DFT results

When C4H12CuN2O4 [P2_1/c] (at a pressure of 1 GPa) is calculated with mTASK (remark: doubtful: the run may have ended in a false, metastable or unconverged electronic or spin state), the magnetic moment per atom is 0.04 μB/atom. When Ca3NbFe2S9 [P-3m1] (on the lattice of Sr3NbFe2S9) is calculated with HSE06, the magnetic moment per atom is 0.70 μB/atom.